First-principles data

At the r2SCAN+rVV10 level, WTi5Pb18O36 (#8) (treated as non-magnetic) shows an average volume per atom of 15.7 A^3/atom.